Calculated properties

compound & case & method & remark & result \\
\hline
aminated (001) surface of monoclinic HfO2 with bridging NH2 and OH densities of 3.8 and 3.8 nm⁻², respectively & reaction C6H6N* + H* → aniline at a full inhibitor layer of aniline (bound by aniline + NH2* → C6H6N* + NH3; 3.8 per nm²), cell footprint 1.06 nm² & transition-state theory on HSE06-D3(BJ)//r²SCAN+rVV10 & r2SCAN+rVV10 missed its lab check on layers' densities and losses; the slab has a lower form & Arrhenius activation energy of the forward reaction (250 °C) 0.79 eV; log10 of the rate constant of the forward reaction in s⁻¹ (250 °C) 5.8; log10 of the reverse rate constant in s⁻¹ (250 °C) 6.7; Arrhenius activation energy of desorption of the gaseous product (250 °C) 1.67 eV; log10 of the rate constant of desorption of the gaseous product in s⁻¹ (250 °C) 1.9 \\
clean (110) surface of tungsten & reaction C8H20NSi* → CH2* + C7H18NSi* at a full inhibitor layer of butyl(dimethylamino)dimethylsilane (bound by SiMe2(nBu)(NMe2) → SiC8H20N* + ½ H2; 2.0 per nm²), cell footprint 1.48 nm² & transition-state theory on optB88-vdW//r²SCAN+rVV10 & r2SCAN+rVV10 missed its lab check on layers' densities and losses; with estimated vibrations & Arrhenius activation energy of the forward reaction (250 °C) 0.22 eV; log10 of the rate constant of the forward reaction in s⁻¹ (250 °C) 10.6; log10 of the forward rate per site in s⁻¹, ignoring the reverse reaction (250 °C) 10.6 \\
bare Mo(110) & reaction C4H11OSi* → CH3* + C3H8OSi* at a full inhibitor layer of methoxytrimethylsilane (bound by SiMe3(OMe) → SiC4H11O* + ½ H2; 2.6 per nm²), 1.54 nm² cell & transition-state theory on rev-vdW-DF2//r²SCAN+rVV10 & r2SCAN+rVV10 missed its lab check on layers' densities and losses; a higher saddle may lie on the way; other bonds change too; with estimated vibrations & Arrhenius activation energy of the forward reaction (250 °C) 0.66 eV; log10 of the rate constant of the forward reaction in s⁻¹ (250 °C) 6.6; log10 of the forward rate per site in s⁻¹, ignoring the reverse reaction (250 °C) 6.6 \\
clean (111) surface of copper & reaction C2H5S2* → C2H4S + SH* at a full inhibitor layer of 1,2-ethanedithiol (bound by ethanedithiol → C2H5S2* + ½ H2; 6.1 per nm²), cell footprint 1.48 nm² & transition-state theory on r²SCAN+rVV10 & this method missed its lab check on layers' densities and losses; its electronic state is in doubt; with estimated vibrations & Arrhenius activation energy of the forward reaction (250 °C) 1.72 eV; log10 of the prefactor of the forward reaction in s⁻¹ (250 °C) 13.3; log10 of the rate constant of the forward reaction in s⁻¹ (250 °C) -3.3; log10 of the reverse rate constant in s⁻¹ (250 °C) 6.2 \\
clean (0001) surface of ruthenium & reaction C12H28NSi* → CH2* + C11H26NSi* at a full inhibitor layer of (dimethylamino)dimethyl(octyl)silane (bound by SiMe2(nOct)(NMe2) → SiC12H28N* + ½ H2; 1.9 per nm²), cell footprint 1.57 nm² & transition-state theory on rev-vdW-DF2//r²SCAN+rVV10 & r2SCAN+rVV10 missed its lab check on layers' densities and losses; some of the layer's molecules broke further as it was packed; the reference surface relaxed to a lower form; with estimated vibrations & Arrhenius activation energy of the forward reaction (250 °C) 0.26 eV; log10 of the rate constant of the forward reaction in s⁻¹ (250 °C) 10.6; log10 of the forward rate per site in s⁻¹, ignoring the reverse reaction (250 °C) 10.6 \\